[HSE06+D3(BJ)] PtN2O2 [R-3m, rhombohedral], uniaxial strain ε = -2.4% along [1-100]: computed bandgap energy = 3.29 eV
[hybrid DFT (HSE06)] Ru3CoNiGa5 [P4mm, tetragonal], P = 8 GPa: computed bandgap energy = 0.00 eV
[RS-DDH] RaCaScSbO6 [F-43m, cubic]: computed bandgap energy = 5.90 eV
[DFT (PBEsol)] Sc2InSe [R-3m], +1.5% uniaxial strain along [11-20]: computed bandgap energy = 0.00 eV
[HSE06@PBE] Hf2MoWO10 [Pm, monoclinic], +1% biaxial strain in (001), no Poisson relaxation: computed bandgap energy = 2.61 eV
[DFT (r2SCAN)] Zr3Pd4In2 [P-3m1, trigonal]: computed bandgap energy = 0.00 eV
[SCAN0] stannite-type Cu2CdSnS4, uniaxial strain ε = +0.5% along [110]: computed bandgap energy = 2.00 eV; vs expt.: unstrained Cu2CdSnS4 (I-42m): band gap 1.41 eV
[rMS-RPBEl] HfPdSb [P-62m, hexagonal], -0.5% (0001) biaxial strain: computed bandgap energy = 0.00 eV
[DD-r2SCANH] CClN [Pmmn], at 1.5 GPa: computed bandgap energy = 9.16 eV
[rev-vdW-DF2] Pb3Cd2S5 [R3m], on the lattice of Pb3Zn2S5: computed bandgap energy = 0.95 eV
[TM] Cr2TaMoC4 [Pmm2, orthorhombic], ordered Pmm2 structure with 67% unlike-atom pairs: computed bandgap energy = 0.00 eV
[hybrid DFT (HSE06)] TaNb6WC4 [P3m1], -0.5% biaxial strain in the (0001) plane: computed bandgap energy = 0.00 eV